SnInF3 (P4/nmm, tetragonal), against: Si
functional: G0W0 from r2SCAN
calculated G₀W₀ quasiparticle band gap: 5.12 eV